Task: estimate the revTPSS result for In3AlP3Sb (space group R3m, #160).
Answer: calculated minimum direct band gap 0.452 eV

Q: What does HSE06 give for CdZn3S3Te (space group P3m1)?
A: The calculated minimum direct band gap is 0.353 eV.

Task: estimate the HSE06 result for LiS (space group P-6m2, #187).
Answer: calculated minimum direct band gap 2.177 eV

Task: estimate the LDA result for ScSbSe3 (space group P21/m, #11) (remark: doubtful: it relaxed to a cell whose proportions differ from the given one's by over 8%).
Answer: calculated minimum direct band gap 0.807 eV